compound & symmetry & method & volume [Å³ per atom] \\
\hline
hafnium sulfide (HfS$_{2}$) & P6$_{3}$mc & r2SCAN+rVV10 & 22.5 \\